Calculated properties

Formula; System; Theory; Remark; Result
amorphous indium zinc oxide with an atomic In:Zn ratio of 1:1; "In atom (bonded to 6 O; 3.39 Å from the defect) at an O vacancy (charge +2; the missing O was bonded to 1 In and 3 Zn; nearest metals Zn at 2.3 Å, Zn at 2.3 Å, Zn at 2.5 Å, In at 2.5 Å and Zn at 3.0 Å)"; r²SCAN; "not checked against measurements; a learned potential made the glass; without the cell's charged background, about 0.2 eV higher per unit of positive charge; with the core hole its sign may differ"; "In 1s XPS binding energy shift (initial-state approximation) referenced to the mean of all In sites in the defect-free film 0.00 eV; defect-induced initial-state shift in the In 1s binding energy of the same atom 0.20 eV"
c-silicon; indium–vacancy pair (VSi–InSi), charge 0, spin 1/2, about C2h symmetry, nucleus: In with 6 Si at 2.85 to 2.87 Å, part of the defect, 2.85 Å from the atom with the most spin; DD-PBE0 on HSE06 geometries; "sensitive to the k-mesh; the isotropic part lacks core polarization"; "isotropic hyperfine coupling constant a_iso for ¹¹⁵In -261 MHz; anisotropic ¹¹⁵In hyperfine interaction constant b (A∥ = a + 2b) -1.83 MHz"
amorphous Ga-Zn oxide (Ga:Zn = 5:1); "O atom (bonded to 3 Ga; 2.13 Å from the defect) at an O vacancy (charge +2; the missing O was bonded to 4 Ga; nearest metals Ga at 1.9 Å, Ga at 2.1 Å, Ga at 2.2 Å, Ga at 2.4 Å and Ga at 3.6 Å)"; HSE06 on r²SCAN geometries; "such values missed their lab check; a learned potential made the glass"; NQCC C_Q for ¹⁷O 7.60 MHz
elementary step Si(CH3)2(OH)* + * → Si(CH3)2* + OH* on Mo(110); -; rev-vdW-DF2; -; "TS Si···O distance (bond cleavage) 2.96 angstrom; magnitude of the imaginary frequency at the transition state in the rigid-slab approximation 88 cm⁻¹; q_ads(TS), net Bader charge -0.76 e; E_ZPE(TS) − E_ZPE(IS) -0.06 eV"